Computed values

- Nb4AlSiC2 [P-6m2]: PBEsol (remark: without LO-TO splitting) ω_max(Γ) 635 1/cm
- GaBiS [C2/m]: rVV10 mean atomic volume 27.9 Å³ per atom